First-principles data

LiTaO2 in P63/mmc by HSE06 → theoretical min. direct gap 2.72 eV, theoretical E_gap with SO coupling 2.48 eV, crystal density 9.66 g/cc, E_hull (compound itself excluded from the hull) -30 meV atom⁻¹
CsBiO2 in C2/c by r²SCAN+rVV10 → K0 27 GPa
CaIn2P2 in P63/mmc by r²SCAN+rVV10 → shear modulus G 40 GPa, elastic modulus (E) 99 GPa
BiRh3O6 in C2/m by HSE06 → theoretical electronic band gap 2.32 eV
rhodium orthovanadate in P2/c by r²SCAN+U → total magnetic moment per atom 0.00 μB per atom
YZrNbB6 in R3m by r2SCAN → crystal density 6.00 g/cc, E_hull (compound itself excluded from the hull) 27 meV atom⁻¹, atomization energy per atom 6.77 eV/atom, DOS(EF) 0.09 per eV per atom
Cu2TiSe3 in Pmmn by r²SCAN+rVV10 → shear modulus G 18 GPa, elastic modulus (E) 45 GPa
Cu2ZnS6 in Pnnm, spin-orbit: if heavy by r2SCAN → logarithmic moment ω_log of the Eliashberg spectral function at the r2SCAN level, after any spin-orbit correction 17.7 meV, λ⟨ω²⟩ (r2SCAN, with any SOC correction) 167 meV²
hydrogen bromide in Pnma by r²SCAN+D4 → total magnetic moment per atom 0.00 μB per atom
InNbS2 in P-6m2 by r2SCAN → V/N 20.8 Å³ per atom
V5Se2S6 in C2/m by r2SCAN → largest local moment 1.80 Bohr magnetons, magnetisation μ0M 0.44 T, energy gain of the FM state over the most stable alternative spin configuration 6 meV per magnetic atom
hafnium(IV) oxide in P42/nmc by DD-r²SCANH with spin-orbit coupling → theoretical electronic band gap 7.15 eV [measured: HfO2 (phase not stated): band gap 5.8 eV (approximate value)]
B3 aluminum monophosphide by r²SCAN with the gap of HSE06, with independent particles → maximum principal long-wavelength index of refraction 2.69, E0 (Wemple-DiDomenico model) 5.9 eV
TlBaAsO4 in Pnma by r2SCAN → V/N 17.4 Å³ per atom
Sr3Ti2Ge(BO3)6 in P-1 by r2SCAN → formation energy -2.90 eV/atom
Ti3Se4 in P63/m, (21-30) face by PBEsol → electron work function 4.63 eV